Calculated properties

compound  space group  system  method  remark  result
hydroxylated (0001) slab of hexagonal La2O3 (OH coverage: 10.0 nm⁻²)  -  surface O atom (bonded to H and 2 La; 0.1 Å above the adsorbate-free surface's top heavy atom) beside reacted HCOOH (split into CHO2 (on La) and H (on O)), coverage 0.83 per nm²  PBEsol ΔSCF on r2SCAN+rVV10 geometries  its lab check passed, but had no case like this; one of several forms of this termination; the surface is metastable, as it has a lower form; other products may be lower; a little less sure, as it converged slowly  BE(O 1s) relative to E_vac of the surface prior to adsorption (single-line experimental calibration) 534.16 eV
IGZO  P2/m  nearest-neighbor Al_Ga–F_i pair, with its cations ordered, net spin 3 μB at charge +2 and 2 μB at charge +1  HSE06  the same atoms are lower as another defect; from an extrapolated curve; such values missed their lab check  structural relaxation energy of the q = +2 state from the atomic positions of the q = +1 state 0.85 eV; Huang–Rhys factor for lattice relaxation after the charge-state change +1 → +2, evaluated in charge state +2 30
α-quartz silica  -  B_i, net spin 1 μB at charge 0 and 0 μB at charge -1, in a metastable form at charge -1  HISS  one charge is never the lowest (negative U); a lower electronic state was found; one vibration describes it poorly; such barriers missed their lab check, and real ones can be far lower  electron capture barrier Eb (classical, CCD, initial charge state q = 0) 0.02 eV; Marcus barrier for electron capture in charge state 0 0.01 eV; ΔEb for h⁺ capture (Marcus), initial charge state -1 1.89 eV
monoclinic hafnium oxide  P2_1/c  nearest-neighbor Sc_Hf–Cu_i pair, charge +2, atom: O with 1 Cu at 1.82 Å, 2 Hf at 2.16 to 2.22 Å and 1 Sc at 2.23 Å, 1.8 Å from the defect  PBEsol ΔSCF on r2SCAN geometries  such values missed their lab check; less sure, as charge may have moved towards the hole  O 1s core-level shift relative to the same site in the perfect crystal 0.99 eV; O 1s core-level binding energy shift relative to the average over O sites in the perfect crystal 0.75 eV
amorphous multicomponent oxide with In, Ga and Zn cations in a mole ratio of 4:1:1  -  O atom (neighbours In at 2.09 Å (which has 6 O), In at 2.10 Å (5 O), In at 2.11 Å (6 O)), defect-free, quenched sample 5  r2SCAN ΔSCF  not checked against measurements; a learned potential made the glass  O 1s core-level shift (CLS) from the mean O binding energy in the pristine film -0.39 eV
pristine W(100)  -  one impact of a neutral 25 eV He atom, incident along the normal, on a line that passes 0.93 Å from W at the top and 1.44 Å from W 1.5 Å below the top, slab at 0 K, depths below the host's highest atom, negative above it  r2SCAN molecular dynamics  one trajectory, not a mean  distance from the projectile to the nearest atom at 12.5 fs 1.68 Å; distance from the projectile to the nearest atom at 14.6 fs 1.47 Å; distance from the projectile to the nearest atom at 22 fs 1.04 Å; distance from the projectile to the nearest atom at 55.8 fs 1.54 Å; distance from the projectile to the nearest atom at 112.9 fs 1.63 Å; distance from the projectile to the nearest atom at 186.1 fs 1.72 Å
InAl3As4  P-43m  Ir_Al, an ordered alloy  G0W0 from r2SCAN + r2SCAN relaxation energies  spin-orbit coupling matters here, and is left out; less sure for a partly filled d or f shell; a doubtful quasiparticle; not converged with the cell's size; not checked against measurements  charge-state transition level (+/0) referenced to the VBM 0.83 eV
aqueous Si–N cleavage of the Si(NHSiH3)3-NH2 cluster model of SiN_x with water as the reactant and HF as the promoter  -  3 further explicit waters, etchant at 1 mol/L, associative path  PBE0-D3(BJ)/SMD//B3LYP-D4  this method missed its lab check; the change with temperature is unreliable; another of the molecules may react from a side branch more easily; ωB97M-V's Si-N barriers are far below those from measured etch rates  log10 of the reaction rate per bond in 1/s from the Eyring equation at 80 °C with 1 M etchant 4.7